Computed values

Within r2SCAN on PBEsol geometries, Nb randomly substituted for Al in triniobium aluminide [Pm-3n, No. 223] (concentration 25% on the aluminum sublattice, 6.2 per 100 sites overall) is found to have a Fermi-level DOS per atom of 1.1 states/(eV atom).
the reaction Rh(CH2CHCHCH2)(Cp)* → Rh(CH2CHCCH2)(Cp)* + H* on Rh(111) precovered with 5.7 NH per nm² (1.57 nm² cell) was studied in harmonic transition-state theory on RPBE//rev-vdW-DF2 (remark: an adsorbate's ring lies on the surface, and has nearly left its metal; an adsorbed state may be short-lived; may be too fast, as any rise to the separated fragments isn't counted; the reactant is unbound in this method, so this means little), where its log10 of the rate constant of the forward reaction in s⁻¹ at 200 °C equals -2.0, its log10 of the rate constant of the forward reaction in s⁻¹ at 300 °C equals 0.6 and its log10 of the rate constant of the forward reaction in s⁻¹ at 400 °C equals 2.4.
an antiparallel bilayer of CdI2-type ZnCl2 on HfS2 sliding from AbC AcB to AbC BaC stacking (registry given bottom first, anions in caps, strained to a shared lattice constant a) was studied in DFT-LDA (remark: not checked against measurements), where its lattice parameter a equals 3.525 Å, its change in the electrostatic potential step (top vacuum minus bottom vacuum) equals -65.3 mV, its switchable 2D sheet polarization (half the size of the change in dipole per area normal to the plane) equals 0.289 pC/m, its sliding barrier out of AbC AcB stacking equals 16.62 meV per unit cell, its sliding barrier normalized by interface area, out of AbC AcB stacking equals 1.545 meV/Å² and its sliding barrier out of AbC BaC stacking equals 4.93 meV per unit cell.
Within PBEsol on HSE06 geometries, a Tc-for-Si substitution (Tc_Si) in α-quartz silica (charge 0, spin 1/2, about C2 symmetry, nucleus: Si with 4 O at 1.61 to 1.62 Å, 3.16 Å from the atom with the most spin, mean of 2 alike) (remark: the ground state is unsure; the isotropic part lacks core polarization) is found to have a ²⁹Si a_iso of -23.5 MHz and an anisotropic HF interaction constant b for ²⁹Si (defined by A∥ = a + 2b) of -1.89 MHz.
Within TASK, an O vacancy near the interface of amorphous La2O3 on amorphous HfO2 (1.5 Å into the amorphous La2O3 from interface 2, at a site bonded to 1 Hf + 2 La) (remark: one site in one model; the glass itself may hold the carrier; the same calculation in HSE06 missed its lab check) is found to have a (+1/0) charge transition level above the VBM of amorphous La₂O₃ of 3.91 eV.
Within HSE, a F–Sc defect pair (F_O–Sc_Hf) in m-hafnium oxide (ground-state structure at each charge state q) (remark: not checked against measurements) is found to have a (+/0) charge transition level above the VBM of 0.24 eV, a shift per unit pressure of the (+1/0) defect level measured from the valence band edge, E_T − E_V of -4 meV/GPa and a rate of change with pressure of E_C − E_T for the (+1/0) level of 4 meV/GPa.
A F–H defect pair (F_O–Hᵢ) in wurtzite beryllium oxide [P6₃mc, No. 186] (charge 0, Cs symmetry, atom: the defect's F, with 2 Be and 1 H as neighbours) was studied in r²SCAN, where its largest wavenumber from the one-atom partial Hessian (rest of the lattice frozen) equals 534 1/cm, its second-highest vibrational wavenumber from the single-atom partial Hessian (all other atoms frozen) equals 506 1/cm and its lowest principal Einstein frequency of the atom with the rest of the lattice held fixed equals 235 1/cm.
A P atom (bonded to 3 H, and to Ga of the surface) of intact adsorbed PH3 on clean GaAs(110) surface (coverage = 0.74/nm2) was studied in HSE06 ΔSCF on r2SCAN+rVV10 geometries (remark: its lab check passed, but had no case like this), where its E_B(P 2p3/2) (adsorbate-free surface E_vac = 0, calibrated to one experimental line) equals 136.43 eV.
A recoiling C atom in SiC [P63mc] (4H polytype, on one of the polytype's inequivalent sites, bonded to 4 Si, 192-atom cell at 0 K, kicked about 3° off [000-1], 3° from pointing at a bonded neighbour, on a line that passes 0.1 Å from the Si atom 1.9 Å ahead, one trajectory after a recoil of 97.2 eV) was studied in r2SCAN molecular dynamics, where its PE at 2.29 fs, referenced to the perfect lattice equals 31.08 eV, its PE at 3.22 fs, referenced to the perfect lattice equals 64.93 eV, its PE at 4.92 fs, referenced to the perfect lattice equals 38.69 eV, its PE at 7.53 fs, referenced to the perfect lattice equals 8.49 eV, its PE at 10.69 fs, referenced to the perfect lattice equals 14.10 eV and its PE at 15.9 fs, referenced to the perfect lattice equals 37.55 eV.
An In atom (bonded to 5 O; 3.68 Å from the defect) at an O vacancy (charge 0; the missing O was bonded to 3 In and 1 Zn; nearest metals In at 2.0 Å, In at 2.1 Å, In at 2.5 Å, Zn at 2.8 Å and In at 3.0 Å) in indium zinc oxide (amorphous, 2 In per 1 Zn) was studied in r²SCAN (remark: such values missed their lab check, which had only other elements; a learned potential made the glass; it may ionize in a larger cell), where its QCC C_Q for In-115 equals 191 MHz and its asymmetry parameter η of the electric field gradient tensor equals 0.69.
Sb-doped α-Ga₂O₃ (R-3c) with 6.25% of the Ga sites substituted (2.6×10²¹ cm⁻³) (without spin-orbit coupling, periodic arrangement of neutral dopant atoms, undoped bulk r2SCAN cell dimensions) was studied in TASK on r2SCAN geometries (remark: not checked against measurements), where its folding-corrected conduction band slope dE/dk relative to the undoped band's, at the energy one electron per dopant would fill up to equals 0.87, its conduction-band unfolding weight at the nominal Fermi energy for one electron per impurity equals 68 %, its fraction of conduction-band weight on antimony at the level one electron per dopant would fill to equals 13 % and its site-projected conduction-band weight (replaced atom, before doping, at the level reached with one electron per dopant) equals 3.3 %.
Within transition-state theory on HSE06-D3(BJ)//r2SCAN+rVV10, the reaction Si-H* + AlMe3 → Si-AlMe2* + CH4 (ligand exchange on a hydrogen-ended surface) on Si(110), with one H on each top Si atom (1.25 nm² cell) (remark: not checked against measurements) is found to have a common logarithm of the reaction rate in s⁻¹ per open site under 1 Torr of reactant gas at 100 °C of -8.3, a common logarithm of the reaction rate in s⁻¹ per open site under 1 Torr of reactant gas at 200 °C of -6.5, a common logarithm of the reaction rate in s⁻¹ per open site under 1 Torr of reactant gas at 300 °C of -5.3, a common logarithm of the reaction rate in s⁻¹ per open site under 1 Torr of reactant gas at 400 °C of -4.5, a log10 of the first-order rate constant in s⁻¹ for barrier crossing from the adsorbed state at 100 °C of -2.2 and a log10 of the first-order rate constant in s⁻¹ for barrier crossing from the adsorbed state at 200 °C of 1.0.